First-principles data

With DFT (LDA), we obtain for the TiPdAlAs(100) surface (Pmn2₁) (9.0 Å film) (remark: doubtful: it includes the strain energy of another functional's geometry) a surface energy of 1.5 J/m2.
With PET-OMat-S (machine-learned potential), we obtain for the RuNiGeSi(100) surface (P2₁) (14.0 Å film) a surface energy of 1.4 J/m2.
Calculations on the Pb₂SSe(112̄0) surface (R3̄m) (8.5 Å film) with revPBE (remark: doubtful: it includes the strain energy of another functional's geometry) yield a surface energy of 0.1 J/m2.
Measurements on Pd (fcc, Fm-3m) find a mean surface energy of 2.1 J/m². With DFT (r2SCAN), we obtain for the (111) surface of Pd (Fm-3m) (9.1 Å film) (remark: doubtful: it includes the strain energy of another functional's geometry) a surface energy of 1.5 J/m2.
With DFT (PBEsol), we obtain for the (110) surface of B2 CoAl (Pm-3m) (8.0 Å film) a surface energy of 2.4 J/m2.
Calculations on the Hf₃NbC₄(112̄0) surface (R3̄m) (8.1 Å film) with PET-OMat-S (machine-learned potential) yield a surface energy of 3.2 J/m2.
Calculations on the L12 Ni₃Pt(111) surface (Pm3̄m) (8.3 Å film) with MEAM (force field) yield a surface energy of 1.6 J/m2.
Calculations on the (100) surface plane of LaCuOSe (lanthanum copper oxyselenide) (P4/nmm) (6.1 Å film) with rVV10 (remark: doubtful: it includes the strain energy of another functional's geometry) yield a surface energy of 0.9 J/m2.
Calculations on the (010) surface of NiGe (Pmmn) (6.7 Å film) with DFT (PBE) yield a surface energy of 1.1 J/m2.
With DFT (PBE), we obtain for the GaAlN₂(112̄0) surface (P3m1) (9.5 Å film) a surface energy of 1.9 J/m2.
With MACE-MPA-0 (machine-learned potential), we obtain for the Li₄SrN₂(110) surface (I4₁/amd) (4.0 Å film) a surface energy of 1.3 J/m2.
Calculations on the TiTaSi₂(112̄0) surface (R3̄m) (7.2 Å film) with PET-OMat-S (machine-learned potential) yield a surface energy of 1.8 J/m2.
Calculations on the Nb₂AsP(010) surface (Imm2) (3.4 Å film) with DFT (LDA) (remark: doubtful: it includes the strain energy of another functional's geometry) yield a surface energy of 2.2 J/m2.
Calculations on the Pb₂TeS(112̄0) surface (R3̄m) (8.9 Å film) with DFT (r2SCAN) (remark: doubtful: it includes the strain energy of another functional's geometry) yield a surface energy of 0.3 J/m2.
Calculations on the (0001) surface of α-quartz GeO2 (P3221) (7.7 Å film) with DFT (PBE) yield a surface energy of 0.8 J/m2.
With rev-vdW-DF2, we obtain for the (001) surface of Co2Cu (P2/m) (12.1 Å film) (remark: doubtful: it includes the strain energy of another functional's geometry) a surface energy of 1.9 J/m2.
With PET-OMAD-S (machine-learned potential), we obtain for the (110) surface of CuSe2 (Pa-3) (8.7 Å film) a surface energy of 0.5 J/m2.
With EAM (force field), we obtain for the CoAgCu₃(010) surface (Imm2) (7.2 Å film) a surface energy of 1.5 J/m2.
In experiments on Co (Fm-3m), the mean surface energy is 2.282 J/m² (high temperature, near melting point). Calculations on the dhcp cobalt(0001) surface (9.9 Å film) with DFT (PBEsol) yield a surface energy of 2.5 J/m2.
With DFT (PBEsol), we obtain for the CoAgSb₂(101̄0) surface (P3̄m1) (7.0 Å film) (remark: doubtful: it includes the strain energy of another functional's geometry) a surface energy of 1.0 J/m2.
With DFT (PBE), we obtain for the NaBeAs(112̄0) surface (P6₃/mmc) (5.7 Å film) a surface energy of 1.0 J/m2.
With PET-MAD-S 1.6 (machine-learned potential), we obtain for the EuGe2-type calcium disilicide(112̄0) surface (5.8 Å film) a surface energy of 0.8 J/m2.
With PET-OMAD-S (machine-learned potential), we obtain for the (100) surface of WRuO4 (Cmmm) (3.4 Å film) a surface energy of 2.1 J/m2.
Calculations on the InAlN₂(010) surface (Pmc2₁) (17.3 Å film) with RPBE (remark: doubtful: it includes the strain energy of another functional's geometry) yield a surface energy of 1.3 J/m2.
Calculations on the NaCl-type rubidium bromide(110) surface (7.4 Å film) with DFT (r2SCAN) yield a surface energy of 0.2 J/m2.
With DFT (PBEsol), we obtain for the (001) surface of beta-SnF2 (P212121) (12.4 Å film) a surface energy of 0.1 J/m2.
Calculations on the (112̄0) surface plane of CuInO₂ (copper indium oxide) (P3m1) (8.6 Å film) with PET-OMat-S (machine-learned potential) yield a surface energy of 0.5 J/m2.
Calculations on the (001) surface of CoNiAl2 (P21) (4.6 Å film) with DFT (r2SCAN) (remark: doubtful: it includes the strain energy of another functional's geometry) yield a surface energy of 2.1 J/m2.
With WC, we obtain for the (010) surface plane of InSb (indium antimonide) (Pmmn) (6.1 Å film) (remark: doubtful: it includes the strain energy of another functional's geometry) a surface energy of 0.4 J/m2.
With MACE-MPA-0 (machine-learned potential), we obtain for the (101̄1) surface plane of Re (rhenium) (P6₃/mmc) (8.7 Å film) a surface energy of 3.1 J/m2.
With AM05, we obtain for the HgZn₄Se₄Te(100) surface (Imm2) (4.2 Å film) (remark: doubtful: it includes the strain energy of another functional's geometry) a surface energy of 0.3 J/m2.
With DFT (r2SCAN), we obtain for the WGeSn(100) surface (C2/m) (17.3 Å film) (remark: doubtful: it includes the strain energy of another functional's geometry) a surface energy of 1.2 J/m2.